| Formula | System | Method | Remark | Activation barrier (from the adsorbed state) [eV] | Transition-state energy (relative to the separated reactants) [eV] | Overall barrier (largest rise from any state to a later one, desorption included) [eV] |
|---|---|---|---|---|---|---|
| amorphous InGaZnO4 with 6.9 OH per nm² | reaction O-H* + BCl3 → O-BCl2* + HCl (first ligand exchange), 1.16 nm² cell | HSE06-D3(BJ)//r²SCAN+rVV10 | r2SCAN+rVV10 missed its lab check on barriers; a higher saddle may lie on the way; one patch of a glass that a learned potential made; other bonds change too; the products lie above the transition state; the saddle covers only part of the step | 0.99 | -1.45 | 1.36 |